Computed values

reduced-density amorphous InGaZnO4 (ρ = 5.53 g cm⁻³), In atom (bonded to 5 O; 3.96 Å from the defect) at an O vacancy holding two H (charge 0; as two H on metals; the missing O was bonded to 4 In; nearest metals In at 2.1 Å, In at 2.3 Å, In at 2.3 Å, In at 2.5 Å and Zn at 3.5 Å) by HSE06 on r2SCAN geometries (remark: such values missed their lab check, which had only other elements; a learned potential made the glass; the structure isn't a minimum in HSE06) -> C_Q(¹¹⁵In) -169 MHz